Simulation summary

| Formula | Space group | Case | Theory | Remark | Result |
|---|---|---|---|---|---|
| 3C-silicon carbide | - | Mg atom occupying a Si lattice site, net magnetization 1 μB (q = -1), 0 μB (q = -2) | HISS | from an extrapolated curve; such barriers missed their lab check, and real ones can be far lower | classical hole-capture energy barrier from the crossing of the configuration-coordinate curves, initial charge -2 0.75 eV |
| silicon | - | complex of F at an interstitial site and Pt on a lattice site, total magnetic moment 0 μB for q = +1 and 1 μB for q = 0, metastable configuration at q = 0 | r2SCAN | it has rearranged away from the named sites; the carrier changes its orbital on the way; from an extrapolated curve; such barriers missed their lab check, and real ones can be far lower | classical electron trapping barrier from configuration-coordinate potential energy curves, defect charge +1 before capture 0.10 eV; classical hole-capture energy barrier from the crossing of the configuration-coordinate curves, initial charge 0 0.97 eV |
| germanium | - | complex of C on a lattice site and C on a lattice site, net magnetization 1 μB (q = -1), 0 μB (q = -2) | HSE06 | the spin is unsure; the pair isn't bound at some charges; from an extrapolated curve; such barriers missed their lab check, and real ones can be far lower | classical hole-capture energy barrier from the crossing of the configuration-coordinate curves, initial charge -2 0.73 eV |
| β-gallium oxide | C2/m, monoclinic | complex of an O vacancy and a Zr atom occupying a Ga lattice site, mean bond lengths 2.00 Å to the 6 O neighbours of the Ga site and 1.87 Å to the 3 Ga neighbours of the O site, net magnetization 1 μB at charge +2 and 0 μB at charge +1, metastable configuration of charge +2 | HISS | one charge is never the lowest (negative U); the pair isn't bound at some charges; such barriers missed their lab check, and real ones can be far lower | classical electron trapping barrier from configuration-coordinate potential energy curves, defect charge +2 before capture 0.41 eV; Marcus-theory energy barrier to electron capture, initial charge +2 0.43 eV |
| α-calcium fluoride | - | F vacancy, net magnetization 0 μB (q = +1), 1 μB (q = 0) | HSE06 | from an extrapolated curve; such barriers missed their lab check, and real ones can be far lower | classical electron trapping barrier from configuration-coordinate potential energy curves, defect charge +1 before capture 0.00 eV; Marcus-theory energy barrier to electron capture, initial charge +1 0.00 eV |
| bixbyite indium oxide | Ia-3, cubic | complex of an O interstitial and H at an interstitial site, total magnetic moment 1 μB for q = +2 and 0 μB for q = +1, metastable configuration at q = +1 | HISS | the pair isn't bound at some charges; such barriers missed their lab check, and real ones can be far lower | classical electron trapping barrier from configuration-coordinate potential energy curves, defect charge +2 before capture 0.09 eV; Marcus-theory energy barrier to electron capture, initial charge +2 0.13 eV |
| aluminum arsenide | - | Al on the As site, net magnetization 3 μB (q = +1), 2 μB (q = 0) | r2SCAN | from an extrapolated curve; such barriers missed their lab check, and real ones can be far lower | classical electron trapping barrier from configuration-coordinate potential energy curves, defect charge +1 before capture 0.95 eV; classical hole-capture energy barrier from the crossing of the configuration-coordinate curves, initial charge 0 0.08 eV |
| beta-Si3N4 | P63/m | C on Si's site next to a vacancy of N, on the N site with 3 Si neighbours at a mean 1.73 Å, net spin 0 μB at charge +3 and 1 μB at charge +2 | HISS | one charge is never the lowest (negative U); the carrier changes its orbital on the way; from an extrapolated curve; such barriers missed their lab check, and real ones can be far lower | classical electron trapping barrier from configuration-coordinate potential energy curves, defect charge +3 before capture 0.86 eV |
| α-alumina | - | W at an interstitial site, net magnetization 0 μB (q = +4), 1 μB (q = +3) | HSE06 | the same atoms are lower as another defect; one charge is never the lowest (negative U); the spin is unsure; it has rearranged away from the named sites; such barriers missed their lab check, and real ones can be far lower | classical hole-capture energy barrier from the crossing of the configuration-coordinate curves, initial charge +3 0.88 eV; hole capture barrier from Marcus theory (initial charge state +3) 0.82 eV |
| wurtzite GaN | P63mc | vacancy of Ga next to interstitial H, net spin 1 μB at charge +1 and 2 μB at charge 0 | DD-r²SCAN | the spin is unsure; may be a broken-symmetry spin state; the carrier's state changes on the way, so the curve is extrapolated; the carrier changes its orbital on the way; from an extrapolated curve; such barriers missed their lab check, and real ones can be far lower | classical electron trapping barrier from configuration-coordinate potential energy curves, defect charge +1 before capture 2.32 eV |
| m-hafnium oxide | - | complex of N at an interstitial site and a Ti atom occupying a Hf lattice site, total magnetic moment 0 μB for q = +3 and 1 μB for q = +2, metastable configuration at q = +3 | HSE06 | from an extrapolated curve; such barriers missed their lab check, and real ones can be far lower | classical electron trapping barrier from configuration-coordinate potential energy curves, defect charge +3 before capture 1.78 eV |
| A-type lanthanum oxide | - | N atom occupying an O lattice site, total magnetic moment 1 μB for q = +4 and 2 μB for q = +3, metastable configuration at q = +4 | HSE06 | may be a broken-symmetry spin state; one charge is never the lowest (negative U); the carrier changes its orbital on the way; the host also self-traps holes; such barriers missed their lab check, and real ones can be far lower | classical hole-capture energy barrier from the crossing of the configuration-coordinate curves, initial charge +3 0.17 eV; hole capture barrier from Marcus theory (initial charge state +3) 0.15 eV |